Calculated properties

Formula	System	Functional	Remark	Result
polar orthorhombic (Pca21) ZrO₂ with 12.5% Ge on the cation sites, the dopants clustered on neighbouring sites	stress-free Zr₂₈Ge₄O₆₄ cell, monodomain, 1 = long axis, 3 = polarization direction with fluorite as the nonpolar reference	DFT-HSE06	not checked against measurements; uncertain, as one strain is very soft	d33 piezoelectric coefficient -3.5 pm/V; d31 piezoelectric coefficient -8.2 pm/V; d32 piezoelectric coefficient -0.9 pm/V; d15 piezoelectric coefficient -15.7 pm/V; d24 piezoelectric coefficient 6.2 pm/V
Ge-substituted Pca2₁ ZrO₂, 9.38% of cation sites	fully relaxed, one Zr₂₉Ge₃O₆₄ special quasirandom structure (SQS), single-domain, x_1 along the long axis and x_3 along P, with P referenced to fluorite	DFT-HSE06	not checked against measurements; the polar phase is strongly distorted; uncertain, as one strain is very soft	d33 piezoelectric coefficient -6.0 pm/V; d31 piezoelectric coefficient -11.8 pm/V; d32 piezoelectric coefficient -1.1 pm/V; d15 piezoelectric coefficient -33.0 pm/V; d24 piezoelectric coefficient 19.8 pm/V
indium-doped wurtzite Al₀.₈₃Sc₀.₁₇N (8.33% of cation sites)	zero stress, one Al₃₆Sc₈In₄N₄₈ special quasirandom structure (SQS), single-domain	DFT-PBEsol	the same calculation in r2SCAN+rVV10 missed its lab check	d33 piezoelectric coefficient 11.4 pm/V; d31 piezoelectric coefficient -4.5 pm/V; d15 piezoelectric coefficient -3.6 pm/V; effective d33,f of a film clamped by its substrate, along c 7.24 pm/V
erbium-doped wurtzite AlN (33.3% of cation sites)	zero stress, one Al₃₂Er₁₆N₄₈ special quasirandom structure (SQS), single-domain	DFT-PBEsol	the same calculation in r2SCAN+rVV10 missed its lab check	d33 piezoelectric coefficient 20.0 pm/V; d31 piezoelectric coefficient -8.3 pm/V; d15 piezoelectric coefficient -4.8 pm/V; effective d33,f of a film clamped by its substrate, along c 10.34 pm/V
wurtzite GaN co-doped with Mg (12.5% of cation sites) and Si (12.5% of cation sites)	zero stress, one Ga₃₆Mg₆Si₆N₄₈ special quasirandom structure (SQS), single-domain	DFT-r2SCAN	the same calculation in r2SCAN+rVV10 missed its lab check	d33 piezoelectric coefficient 3.0 pm/V; d31 piezoelectric coefficient -1.5 pm/V; d15 piezoelectric coefficient -3.0 pm/V; effective d33,f of a film clamped by its substrate, along c 2.23 pm/V
wurtzite Al₀.₇₅Sc₀.₂₅N co-doped with Mg (2.08% of cation sites) and Hf (2.08% of cation sites)	zero stress, one Al₃₄Sc₁₂HfMgN₄₈ special quasirandom structure (SQS), single-domain	r2SCAN+rVV10	this method missed its lab check	d33 piezoelectric coefficient 15.6 pm/V; d31 piezoelectric coefficient -5.8 pm/V; d15 piezoelectric coefficient -2.7 pm/V; effective d33,f of a film clamped by its substrate, along c 9.38 pm/V
Hf₀.₅Zr₀.₅O₂ (polar orthorhombic, No. 29) doped with In and Ta on 6.25% and 6.25% of the cation sites respectively	fully relaxed, one Hf₁₄Zr₁₄In₂Ta₂O₆₄ special quasirandom structure (SQS), single-domain, x_1 along the long axis and x_3 along P, with P referenced to fluorite	DFT-PBEsol	not checked against measurements	d33 piezoelectric coefficient -2.2 pm/V; d31 piezoelectric coefficient -3.7 pm/V; d32 piezoelectric coefficient -1.9 pm/V; d15 piezoelectric coefficient -3.2 pm/V; d24 piezoelectric coefficient 8.4 pm/V; effective d33,f of a film clamped by its substrate, along c -4.01 pm/V
La–Ge co-doped polar o-phase ZrO₂ (Pca2_1) with La on 6.25% and Ge on 3.12% of cation sites, compensated by vacancies on 1.56% of O sites	fully relaxed, one Zr₂₉La₂GeO₆₃ special quasirandom structure (SQS), single-domain, x_1 along the long axis and x_3 along P, with P referenced to fluorite	r2SCAN+rVV10	not checked against measurements; uncertain, as one strain is very soft	d33 piezoelectric coefficient -1.7 pm/V; d31 piezoelectric coefficient -1.3 pm/V; d32 piezoelectric coefficient -2.9 pm/V; d15 piezoelectric coefficient 5.3 pm/V; d24 piezoelectric coefficient 10.2 pm/V
wurtzite AlN with Zn on 25% of the cation sites and Ta on 12.5% of the cation sites	stress-free, one quasi-random Al30Zn12Ta6N48 cell, single domain	r2SCAN+rVV10	this method missed its lab check	d33 piezoelectric coefficient 8.7 pm/V; d31 piezoelectric coefficient -3.2 pm/V; d15 piezoelectric coefficient -2.9 pm/V; effective d33,f of a film clamped by its substrate, along c 6.10 pm/V
wurtzite GaN co-doped with Li (2.08% of cation sites) and Zr (4.17% of cation sites)	zero stress, one Ga₄₅Zr₂LiN₄₈ special quasirandom structure (SQS), single-domain	DFT-r2SCAN	the same calculation in r2SCAN+rVV10 missed its lab check	d33 piezoelectric coefficient 3.4 pm/V; d31 piezoelectric coefficient -1.6 pm/V; d15 piezoelectric coefficient -3.1 pm/V; effective d33,f of a film clamped by its substrate, along c 2.49 pm/V
erbium-doped wurtzite GaN (16.7% of cation sites)	zero stress, one Ga₄₀Er₈N₄₈ special quasirandom structure (SQS), single-domain	DFT-HSE06	the same calculation in r2SCAN+rVV10 missed its lab check	d33 piezoelectric coefficient 6.7 pm/V; d31 piezoelectric coefficient -3.0 pm/V; d15 piezoelectric coefficient -3.7 pm/V; effective d33,f of a film clamped by its substrate, along c 4.40 pm/V
wurtzite-structure Ga₀.₇₅Sc₀.₂₅N with 6.25% anion-site occupancy by oxygen and 2.08% charge-compensating metal-site vacancies	zero stress, one Ga₃₅Sc₁₂N₄₅O₃ special quasirandom structure (SQS), single-domain	DFT-r2SCAN	the same calculation in r2SCAN+rVV10 missed its lab check	d33 piezoelectric coefficient 9.1 pm/V; d31 piezoelectric coefficient -3.8 pm/V; d15 piezoelectric coefficient -3.4 pm/V; effective d33,f of a film clamped by its substrate, along c 5.73 pm/V
ZrO₂ (polar orthorhombic, No. 29) doped with Ga and Nb on 6.25% and 6.25% of the cation sites respectively	fully relaxed, one Zr₂₈Ga₂Nb₂O₆₄ special quasirandom structure (SQS), single-domain, x_1 along the long axis and x_3 along P, with P referenced to fluorite	r2SCAN+rVV10	not checked against measurements	d33 piezoelectric coefficient -2.4 pm/V; d31 piezoelectric coefficient -5.8 pm/V; d32 piezoelectric coefficient -3.5 pm/V; d15 piezoelectric coefficient -4.8 pm/V; d24 piezoelectric coefficient 11.5 pm/V; effective d33,f of a film clamped by its substrate, along c -5.00 pm/V
Al-doped polar orthorhombic (Pca2_1) Hf₀.₅Zr₀.₅O₂ with Al on 6.25% of cation sites, compensating vacancies on 1.56% and uncompensated vacancies on 3.12% of the O sites	fully relaxed, one Hf₁₅Zr₁₅Al₂O₆₁ special quasirandom structure (SQS), single-domain, x_1 along the long axis and x_3 along P, with P referenced to fluorite	r2SCAN+rVV10	not checked against measurements; uncertain, as one strain is very soft	d33 piezoelectric coefficient -3.4 pm/V; d31 piezoelectric coefficient -4.2 pm/V; d32 piezoelectric coefficient -0.6 pm/V; d15 piezoelectric coefficient -5.5 pm/V; d24 piezoelectric coefficient 10.3 pm/V
wurtzite AlN co-doped with Zn (8.33% of cation sites) and Si (8.33% of cation sites)	zero stress, one Al₄₀Zn₄Si₄N₄₈ special quasirandom structure (SQS), single-domain	DFT (LDA)	the same calculation in r2SCAN+rVV10 missed its lab check	d33 piezoelectric coefficient 5.6 pm/V; d31 piezoelectric coefficient -2.4 pm/V; d15 piezoelectric coefficient -3.3 pm/V; effective d33,f of a film clamped by its substrate, along c 4.16 pm/V
Si-doped polar orthorhombic (Pca2_1) Hf₀.₅Zr₀.₅O₂ with Si on 6.25% of the cation sites and uncompensated vacancies on 3.12% of the O sites	fully relaxed, one Hf₁₅Zr₁₅Si₂O₆₂ special quasirandom structure (SQS), single-domain, x_1 along the long axis and x_3 along P, with P referenced to fluorite	DFT-PBEsol	not checked against measurements; the polar phase is strongly distorted; uncertain, as one strain is very soft; functionals disagree widely	d33 piezoelectric coefficient -3.7 pm/V